First-principles data

4H-SiC (space group P63mc), interstitial Pt, net spin 1 μB at charge +1 and 0 μB at charge 0 | HISS + one-dimensional multiphonon theory with HSE06 coupling (remark: other routes probably dominate; such values missed their lab check badly, and real capture can be far faster) | electron capture cross section by direct multiphonon emission at 300 K for the defect in charge state +1 1.5e-20 cm²
the reaction SiF2* → SiF* + F* on Ni-terminated δ-Ni2Si(100) (axes b < a < c) | rev-vdW-DF2 (remark: this method missed its lab check) | intrinsic activation energy of the surface step, from the adsorbed reactant 0.89 eV | transition-state energy referenced to the vapor-phase reactant -1.35 eV
calcium disilicide (space group R-3m, rhombohedral), Va(Ca) | r2SCAN + transition-state theory with r2SCAN vibrations (remark: this method missed its lab check on diffusion in compounds) | base-10 logarithm of the point-defect diffusivity (cm²/s) at 300 °C for migration within the basal plane -12.1
Ru(0001) (clean surface), surface Ru atom (bonded to 9 Ru, and to 2 C and Ru of the adsorbate; level with the adsorbate-free surface's top heavy atom) beside reacted tricarbonyl(1,3-cyclohexadiene)ruthenium (split into C8H8O2Ru (on Ru) and CO (on Ru)), coverage 0.99 per nm² | RPBE ΔSCF on r2SCAN+rVV10 geometries (remark: its lab check passed, but had no case like this; other products may be lower) | EB(Ru 3d5/2) (EF = 0, calibrated to one experimental line) 279.84 eV | Ru 3d5/2 binding energy shift relative to the substrate peak -0.16 eV
Sn on B's site beside an adatom of H in free-standing monolayer h-BN | r2SCAN+rVV10 (remark: such values missed their lab check) | E(-1/0) - E_VBM 4.31 eV | ε(0/-1) − E_vac -1.73 eV
CH3CH_ads → CH2CH_ads + H_ads on silicon-terminated NiSi2(111) | r2SCAN+rVV10//rev-vdW-DF2 (remark: the same calculation in rev-vdW-DF2 missed its lab check) | intrinsic activation energy of the surface step, from the adsorbed reactant 0.59 eV
α-aluminum(III) oxide | DFT (PBEsol) | lattice parameter a 4.773 Å | lattice constant c 13.008 Å [lab value: a = 4.76, c = 12.95 Å (α)]
glassy InGaZnO4, O atom (bonded to 4 Zn at 1.92 to 2.07 Å), defect-free, quenched sample 3 | LAK on r2SCAN geometries (remark: such values missed their lab check; a learned potential made the glass) | ¹⁷O C_Q -1.86 MHz
an isolated pair of neutral Fe and Rh atoms, lowest electronic state found, head-on collision, by centre-of-mass energy | scalar-relativistic PBE0 (remark: not checked against measurements) | minimum approach distance at an energy of 1000 eV 0.601 Å | minimum approach distance at an energy of 3000 eV 0.4238 Å
reaction H2* + Cl* → HCl* + H* on Al-terminated θ-CuAl2(001) precovered with 9.6 Cl per nm², 1.46 nm² cell | RPBE//rev-vdW-DF2 (remark: the layer has a lower arrangement that the search missed; the barrier may be too high, as the path starts above the reactants' lowest state; the surface itself rearranges; may include a further rebuilding of the surface) | coverage-induced shift of the transition-state energy from its clean-surface value, both relative to the gas phase 0.97 eV
t-BaTiO3(001) (space group P4mm) between Ni-terminated NiAl(001) electrodes in short circuit, 17 cation planes thick, ending in TiO2, CsCl-type NiAl strained to fit the film, abrupt single-domain model, planes counted from the interface that the polarization points away from | r2SCAN+rVV10 (remark: not checked against measurements) | DOS at the Fermi level in cation layer 13 0.29 per eV per cation | DOS at the Fermi level in cation layer 14 0.0044 per eV per cation | DOS at the Fermi level in cation layer 15 0.38 per eV per cation | DOS at the Fermi level in cation layer 16 0.0082 per eV per cation | DOS at the Fermi level in cation layer 17 0.39 per eV per cation
a 3-atom Rh cluster on TiN(111), with a full layer of NH in the places of the next N, lowest form found, unreacted with the surface | r2SCAN+rVV10 (remark: this method missed its lab check; rests on an intact structure that is metastable against reacting with the surface; an idealized termination) | −E_form per atom of the adsorbed cluster, relative to isolated adatoms (positive = stable) 0.47 eV | detachment energy of one atom to an isolated adatom 1.15 eV | energy per atom above the bulk-metal reference 3.04 eV | cohesive energy per atom of the adsorbed cluster, including its bonding to the surface, vs. free atoms (positive = bound) 2.75 eV
one iron atom on a suspended hexagonal BN single layer with a four-atom nanopore centred on a missing N site, its three neighbours also missing, at the transition state for passing through | r2SCAN+rVV10 | vertical distance from the sheet midplane 0.08 Å | atoms-in-molecules (AIM) charge on Fe 1.33 e | Fe magnetic moment (Hirshfeld) 2.80 μ_B | net magnetic moment (spin) 4 μ_B | nearest-neighbor Fe–N distance 1.75 Å | nearest-neighbor Fe–B distance 2.29 Å
SiFI₂* → SiI₂* + F* on the Si-terminated TaSi₂(101̄2) surface | harmonic transition-state theory on RPBE//rev-vdW-DF2 | log10 kf(200 °C) in s⁻¹ 6.8 | log10 kf(300 °C) in s⁻¹ 7.8 | log10 kf(400 °C) in s⁻¹ 8.6 | log₁₀(k_−1/s⁻¹), reverse step, per site with θ = 1 for each reacting adsorbate, T = 300 °C 9.1
gaseous ZnMe2(NHMe2), name: (dimethylamine)dimethylzinc | ωB97X-D3(BJ) | energy of zero-point vibrations 4.509 eV
gas-phase dissociation Ru(CO)3(PMe3)⁺ → Ru(CO)3⁺ + PMe3 | ωB97M-V//ωB97X-D3(BJ) (remark: not checked against measurements; far from the other functionals) | D(0 K) 2.96 eV
gaseous YCl2I | PBE0-D3(BJ) | permanent dipole moment 0.09 D | HOMO level -7.92 eV | calculated HOMO-LUMO energy gap 5.05 eV | E_ZPVE 6.7 kJ mol⁻¹ | standard molar entropy at 298 K 366 J/(mol K) | harmonic frequency of the mode with the highest IR intensity 385 cm⁻¹
wurtzite AlN with Ca on 16.7% of the cation sites and Si on 16.7% of the cation sites, (0001) film at -2% biaxial strain, one quasi-random Al32Ca8Si8N48 cell | DFT-LDA (remark: the same calculation in r2SCAN+rVV10 missed its lab check; functionals disagree widely) | thickness-extensional coupling factor squared, k_t² 2.8 %
densified amorphous SiO2, reaction Si-O + H2O → Si-OH + H-O of one molecule with one Si-O bond, lowest found in a search over such bonds | r2SCAN+rVV10 (remark: barely checked against measurements; the glass is a bond-switching model; probably about 0.2 eV too low, to judge by coupled cluster on molecules) | TS energy (relative to the isolated molecule and bare glass) 0.01 eV
pair of (001) TiN electrodes separated by amorphous HfO2 and amorphous SiO2 (stack enriched in O by 1.7 atoms/nm²), added Al atom (bonded to 1 O at 1.86 Å and 5 N at 2.02 to 2.10 Å; in the electrode's outer plane against the amorphous HfO2) at Al on Ti's site (in the electrode's outer plane against the amorphous HfO2) in a stack | r2SCAN ΔSCF (remark: atoms' shifts narrowly missed their lab check; one small model of the interface; the oxide's binding energies are probably too high) | EB(Al 2p) relative to EF, calibrated to one measured peak 74.67 eV
gaseous ZnHMe, name: hydrido(methyl)zinc | PBE0-D3(BJ)//ωB97X-D3(BJ) (remark: not checked against measurements) | vertical IP 9.86 eV | first adiabatic ionization energy 9.37 eV
additional H atom in a-Ti37Al27C36, in one cell, at the highest saddle of the easiest endless path, with nearby atoms Al 1.66, Ti 1.83, C 2.14 Å away, without zero-point energy | PBEsol on rescaled r2SCAN geometries (remark: not checked against measurements; for H in metallic glasses such barriers are mostly above the measured ones; a learned potential made the glass) | activation energy of permeability (per atom, from H2 gas) 0.50 eV | diffusion barrier 1.08 eV
an isolated pair of neutral N and Mg atoms, lowest electronic state found, relative to the separate atoms | scalar-relativistic MP2 (remark: not checked against measurements) | E_int at R = 0.3 Å 918.6 eV | E_int at R = 0.35 Å 641.4 eV | E_int at R = 0.4 Å 455.5 eV | E_int at R = 0.45 Å 328.4 eV | E_int at R = 0.5 Å 240.6 eV | E_int at R = 0.6 Å 135.8 eV
moly disilicide (space group I4/mmm, tetragonal), off-center Ar_Mo | RPBE (remark: not checked against measurements; may not be converged with the cell's size) | formation energy above that of the most favorable Ar site, at the Mo-rich extreme where the formation energy of a native defect falls to zero 6.03 eV | formation energy above that of the most favorable Ar site, at the Si-rich extreme where the formation energy of a native defect falls to zero 0.00 eV | E_f − E_f,min for Ar sites at mid-range chemical potentials 2.02 eV
Si dangling bond (backed by two O and one Ge) near the interface of SiO2 on Ge(001), 1.1 Å into the amorphous SiO2 from interface 2, total charge 0, reaction: Si-H → bare Si + H in a nearby bond | HISS (remark: one path at one site in one model; the same calculation in HSE06 missed its lab check) | energy of the final state relative to the initial state 2.76 eV
(0001) LaF3, reaction La(Me2amd)3* → La vacancy + La(Me2amd)3(g) (Me2amd = N,N'-dimethylacetamidinate) at a top La atom (originally bonded to 9 F), 1.33 nm² cell | RPBE//r2SCAN+rVV10 (remark: not checked against measurements; a state may be metastable; crowded by its periodic images) | energy required for desorption of the etch product -1.39 eV
gaseous TiCl3(OAc), name: (acetato)trichlorotitanium | ωB97M-V//ωB97X-D3(BJ) | Cl(3p) character of the hole left by vertical ionisation 99 % | r_rms (ionized orbital, vertical ionization) 2.1 Å
amorphous 1:3:6 indium-gallium-zinc oxide, O atom (bonded to 2 Ga and 2 Zn; 2.65 Å from the defect) at an O vacancy holding one H (charge -1; as H on metal; the missing O was bonded to 2 Ga and 1 Zn; nearest metals Ga at 1.8 Å, Zn at 2.0 Å, Ga at 2.4 Å, Zn at 2.5 Å and Zn at 3.1 Å) | HSE06 on r2SCAN geometries (remark: such values missed their lab check; a learned potential made the glass; it may ionize in a larger cell; metals trap two of the electrons, and in HSE06 such forms are almost never as stable as charge +1; the sign means little, as η is near 1) | ¹⁷O C_Q -4.18 MHz
a regular Ge-Ge bond near the interface of GeO2 on Ge(001), 1.1 Å into the Ge from interface 1, total charge 0, reaction: among the atoms of Ge-Ge + NH3, a step that breaks Ge-Ge, Ge-Ge, Ge-N and N-H and forms Ge-H, Ge-N and Ge-H | r2SCAN+rVV10 (remark: one path at one site in one model; not checked against measurements) | energy of the initial state with respect to the neutral site plus free NH3 -0.48 eV | FS energy referenced to the separated reactants, neutral site and gas-phase NH3 2.12 eV
CH3Cl adsorbed on Si-terminated C49-TiSi2(021) (axes a < c < b) | rev-vdW-DF2 | length of the longest C-H bond within the adsorbed species 1.10 Å | length of the C–Cl bond in the adsorbed state 1.80 Å
amorphous 4:2:3 indium-gallium-zinc oxide, O atom (bonded to 2 In and 1 Ga; to 1 In, 1 Ga and 1 Zn without the defect; 1.60 Å from the defect) at interstitial H (charge -1; as a hydroxyl; nearest metals In at 2.3 Å, In at 2.5 Å, Zn at 2.5 Å, In at 2.6 Å and In at 2.8 Å) | HSE06 on r2SCAN geometries (remark: such values missed their lab check; a learned potential made the glass; metals trap two of the electrons, and in HSE06 such forms are almost never as stable as charge +1; the sign means little, as η is near 1) | ¹⁷O C_Q -3.63 MHz
slab model of the tetragonal ZrO2 (001) surface (P42/nmc, free-standing, 6 cation layers), indexed on a 3.6 × 3.6 × 5.2 Å cell, with 1 × (O added as a peroxide) on each face per 26 Å² cell | one-shot HSE06 on r2SCAN+rVV10 orbitals and geometries (remark: not checked against measurements; the k-mesh can miss a band edge) | mean IE of the two faces 8.20 eV | average electron affinity (EA) of the top and bottom surfaces 3.08 eV | calculated Eg (counting any surface states) 5.1 eV